First-principles data

r2SCAN+rVV10 gives atomic H adsorbed on GaN(0001), with three Cl for every four top Ga atoms (0.95/nm² coverage) (remark: not checked against measurements; the slab has an unscreened polarization field; a bond of the surface opens) an adsorption energy, defined as E(adsorbate/surface) − E(surface) − E(free adsorbate) of -0.91 eV and an adsorption energy E_ads, with ½ E(H2) as the adsorbate reference of 1.43 eV.
rev-vdW-DF2//r2SCAN+rVV10 predicts that the etch step (*Si)GeH3 + HF(g) + H2O(g) → *SiH + GeH3F(g) + H2O(g) (HF breaking the last Ge-Si back bond, with H2O as the proton's relay) on (111) surface of silicon with every outermost atom terminated by a single hydrogen atom (supercell cross-section 1.15 nm²) (remark: r2SCAN+rVV10 missed its lab check on barriers; the saddle covers only part of the step) has an intrinsic activation barrier (referenced to the adsorbed reactants) of 1.82 eV, a transition state energy ETS referenced to the free reactants of 1.14 eV and a transition-state energy relative to the adsorbed products of 1.58 eV.
HSE06+rVV10 on r2SCAN+rVV10 geometries gives one Ca atom on suspended single-layer 1H-WSe2 containing one W vacancy (remark: not checked against measurements; a trap on the path costs more to leave; from below, a trap on the path costs more to leave; assumes that the spin changes freely; leaving the opening costs more) an activation energy for passing through the sheet from above, starting from the landing site of 0.33 eV and a ΔE‡ for upward passage through the sheet, relative to the landing site on the lower face of 0.33 eV.
HISS + one-dimensional multiphonon theory with HSE06 coupling gives palladium at the silicon position in beta-silicon nitride (total magnetic moment 2 μB for q = 0 and 3 μB for q = -1) (remark: the spin is unsure; other routes probably dominate; such values missed their lab check badly, and real capture can be far faster) a σp(T = 300 K) for direct multiphonon capture of a hole at a defect of charge -1 of 2.6e-17 cm².
RPBE//rev-vdW-DF2 gives adsorbed BBB on Mo(321) (remark: the same calculation in rev-vdW-DF2 missed its lab check) a formation energy relative to BH3(g) and H2(g) of -4.09 eV.
r2SCAN+rVV10 predicts that Ni single atom + V_Se(top) in free-standing GaSe monolayer (transition state for permeation through the layer) has a structural deformation energy of the sheet of 0.93 eV.
transition-state theory on r2SCAN+rVV10 predicts that (cyclopentadienyl)tris(dimethylamido)hafnium adsorbed on a full inhibitor layer of hexafluoroacetylacetone (enol) (bound by Hhfac → C5HO2F6* + ½ H2; 2.5 per nm²) on clean Ru(0001) (1.57 nm² supercell, gas pressure 10 Pa) (remark: not checked against measurements; with estimated vibrations) has a lg θeq for molecular adsorption at 250 °C, with no reactions considered of -8.1.
transition-state theory with Eckart tunneling on PW6B95-D3(BJ)//ωB97X-D3(BJ) predicts that the gas-phase protolysis SiBr4 + HCOOH → SiBr3OCHO + HBr (remark: the same calculation in ωB97M-V missed its lab check on rates; part of the path wasn't followed, so the barrier may be higher) has a common logarithm of the high-pressure limiting rate coefficient in cm³ molecule⁻¹ s⁻¹ at 100 °C of -25.6, a common logarithm of the high-pressure limiting rate coefficient in cm³ molecule⁻¹ s⁻¹ at 200 °C of -23.3, a common logarithm of the high-pressure limiting rate coefficient in cm³ molecule⁻¹ s⁻¹ at 300 °C of -21.7 and a common logarithm of the high-pressure limiting rate coefficient in cm³ molecule⁻¹ s⁻¹ at 400 °C of -20.6.
HISS + one-dimensional multiphonon theory with HSE06 coupling gives palladium at the aluminum position in corundum (alumina) (total magnetic moment 2 μB for q = -1 and 1 μB for q = -2) (remark: the carrier changes its orbital on the way; from an extrapolated curve; such values missed their lab check badly, and real capture can be far faster) a direct non-radiative multiphonon capture cross-section for electrons at 300 K, defect initially in charge state -1 of 1.9e-21 cm².
r2SCAN with semicore states predicts that an O atom (bonded to 1 In, 1 Ga and 1 Zn at 1.81 to 2.09 Å) in low-density non-crystalline InGaZnO4 (mass density 4.75 g/cm³) (defect-free, melt-quenched sample 2) (remark: such values missed their lab check; a learned potential made the glass) has a nuclear quadrupole coupling constant C_Q of ¹⁷O of 5.60 MHz.
ωB97X-D3(BJ) predicts that the gas-phase reaction Si(CH3)3(OCH3) + cyclo[CH2SiH2CH2SiH2] → Si(CH3)3(CH2SiH2CH2SiH2OCH3) (second reactant: a molecular model of a carbosilane ring of two Si; surface modeled: a low-k organosilicate) has an entropy of activation at 298 K with respect to the free reactants (singlet channel, 1 bar standard state) of -204.9 J/(mol K) and a ZPE(TS) − ΣZPE(isolated reactants) for the singlet path of 10.6 kJ/mol.
rev-vdW-DF2 + harmonic transition-state theory gives inward diffusion of H at the Cu(110) surface (1.8 H atoms/nm², from its most stable site up to 2.15 Å deep to that 2.15 to 4.3 Å deep, no tunneling) a log₁₀(k/s⁻¹) at 200 °C of 8.0, a log₁₀(k/s⁻¹) at 300 °C of 8.9 and a log₁₀(k/s⁻¹) at 400 °C of 9.5.
r2SCAN+rVV10 predicts that single Fe atom on freestanding 1T-ZrS2 monolayer with two S vacancies at nearest sites on opposite faces (remark: this method missed its lab check; the empty opening is metastable) has an Eb at the lowest-energy site, relative to the free atom (positive = bound) of 4.07 eV, a penetration transition-state energy vs. free atom of -2.53 eV, an energy at the most stable site relative to bulk Fe of 0.81 eV, an energy at the through-sheet saddle point with respect to bulk iron of 2.35 eV, a relative energy of the deepest site (zero: adatom on pristine sheet) of -0.10 eV and a transition-state energy for passing through the sheet, relative to an adatom on the pristine sheet of 1.44 eV.
PBE0-D3(BJ)/SMD//B3LYP-D4 gives Si–Cl bond cleavage by OH⁻ in aqueous solution in the Si(OSiH3)2(OH)-Cl cluster model of SiO2 with residual Cl (3 additional explicit water molecules, 1 M etchant, direct pathway without adduct formation) (remark: this method missed its lab check) a reactant-complex free energy at 25 °C, referenced to the free reactants of -30.6 kJ/mol, a ΔG‡ relative to separated reactants (Si–O forming, Si–Cl breaking, 3 H transfers, 25 °C) of 23.0 kJ/mol and a Gibbs energy ΔG of the post-reactive complex relative to the reactants at infinite separation (25 °C) of -112.7 kJ/mol.
r2SCAN+rVV10 predicts that wurtzite-type Al0.75Sc0.25N with zinc substituted on 8.33% and hafnium on 8.33% of the cation sites (0 GPa, Al28Sc12Hf4Zn4N48 quasirandom supercell, single configuration) has an average Born dynamical charge of Zn transverse to the c axis of 1.90 e, a mean Z*∥(Zn), parallel to c of 1.99 e, an average Born dynamical charge of N transverse to the c axis of -2.76 e and a mean Z*∥(N), parallel to c of -2.96 e.
rev-vdW-DF2 gives the reaction CH2NH* → CH2N* + H* on Rh(111) a r(N···H) of the scissile bond in the transition structure of 1.40 Å, a rigid-slab imaginary frequency at the first-order saddle point, given as a positive number of 1132 cm-1, a total net Bader charge of the adsorbed species in the TS geometry of -0.32 e and a ZPE correction to Ea,fwd of -0.16 eV.
r2SCAN gives slip by 1/6[11-2] on (111) in Pt3Ti [Pm-3m] (between atomic planes 2.26 Å apart) a length of the slip vector, b of 1.601 Å.
HISS gives nitrogen vacancy near the interface of (0001)-oriented Al0.25Ga0.75N with Al2O3 (4.0 Å into the Al0.25Ga0.75N from interface 1, the Ga face, (0001), of Al0.25Ga0.75N against Al2O3, total charge +2, reaction: H in the N vacancy → the vacancy + H on a nearby anion) (remark: one path at one site in one model; the products have a lower arrangement; not checked against measurements) an activation energy of the reverse reaction of 0.91 eV and an energy of reaction (final minus initial state) of 1.69 eV.
RPBE//r2SCAN+rVV10 predicts that rearranged clean β-Ga2O3(010) following O → 2 Br substitution at 0.7 sites/nm² (1.37 nm^2 surface supercell) (remark: a rebuilt layer, which a real surface needn't reach) has a shift of the vacuum level from the unmodified surface, relative to the potential deep in the slab of -0.80 eV.
PBE0-D3(BJ) predicts that the gas-phase reaction [Ti(NH2)4]2 → 2 Ti(NH2)4 (remark: not checked against measurements) has a reaction enthalpy for dissociation at 298 K of 98.4 kJ/mol and a ΔS_rxn at 298 K and 1 bar of 229 J/(mol K).
HSE06 on r2SCAN geometries predicts that an O atom (bonded to 3 In at 2.08 to 2.12 Å) in amorphous indium gallium zinc oxide with an atomic ratio of In:Ga:Zn = 10:1:1 (defect-free, melt-quenched sample 2) (remark: such values missed their lab check; a learned potential made the glass) has a nuclear quadrupole coupling constant C_Q of ¹⁷O of 5.29 MHz.
r2SCAN+rVV10 gives the reaction S (adatom) + Si (top layer) → S (top layer) + Si (adatom) (an adatom's exchange into the top layer) on clean Si(001)-2×1, strained by −1.5% in its plane (2.29 nm² cell) (remark: a bare dimer is flat rather than buckled in some state) a ZPE correction to the barrier of -0.04 eV and a difference in zero-point energy between products and reactants (products minus reactants) of -0.04 eV.
scalar-relativistic r2SCAN gives an isolated pair of neutral Zr and Mo atoms (lowest electronic state found) an ε_HOMO(R = 1.3 Å) of -3.92 eV, an ε_HOMO(R = 1.4 Å) of -3.29 eV, an ε_HOMO(R = 1.5 Å) of -2.87 eV, an ε_HOMO(R = 1.6 Å) of -2.61 eV, an ε_HOMO(R = 1.8 Å) of -3.61 eV and an ε_HOMO(R = 2 Å) of -3.92 eV.
rev-vdW-DF2 on r2SCAN+rVV10 geometries gives one gold atom on a free-standing graphene sheet with a double-vacancy defect (remark: not checked against measurements; leaving the opening costs more) a ΔE‡ for passage through the sheet, relative to the landing site of 0.00 eV.